Calculated properties

Formula & Symmetry & System & Theory & Heat of solution of Sb [eV] & Heat of solution of Sb at saturation [eV] & Change of volume by one atom of Sb [Å³] & Excess of the heat at saturation over that from the element [eV] \\
\hline
B20 NiSi & P213 & dilute Sb solute & DFT (r2SCAN) & 2.44 & 2.44 & 12.5 & 0.00 \\
FeSi & Pm-3m & dilute Sb solute & DFT (PBEsol) & 2.73 & 2.78 & 11.1 & 0.05 \\
Co₃NiSi₄ & Pm, #6 & dilute Sb impurity & DFT (r2SCAN) & 1.65 & 1.65 & 9.8 & 0.00 \\
CrSi & P4/nmm, #129 & dilute Sb impurity & DFT (r2SCAN) & 2.47 & 2.62 & 10.1 & 0.15 \\